DFT results

| compound | system | method | unit-cell edge length a [angstrom] | average distance from the dopant site to its 14 nearest neighbors [angstrom] | volume change per atom [%] |
|---|---|---|---|---|---|
| A15 SnNb3 | Ca_Nb, 1 in 24 | r2SCAN | 5.334 | 3.185 | 1.668 |